DFT results

With DFT (r2SCAN), we obtain for Al1 As1 Ga2 P2 (space group I-4m2) (external pressure of 4 GPa) a volume of 20.2 Å³/atom.

Calculations on K1 Na1 Sc1 Se4 Y1 (space group P2/m) with PET-OMAD-S (machine-learned potential) yield a volume of 25.6 Å³/atom.